hydroxylated monoclinic ZrO2(-111), with 4.5 bridging OH per nm², surface Zr atom (bonded to 6 O, and to N of the adsorbate; 1.5 Å below the adsorbate-free surface's top heavy atom) beside intact adsorbed SiH2(NEt2)2, coverage 0.75 per nm² | HSE06 ΔSCF on r2SCAN+rVV10 geometries (remark: its lab check passed, but had no case like this; a bond of the surface opens; less sure for a transition metal in a compound) | Zr 3d5/2 core-level shift with respect to the substrate line -0.19 eV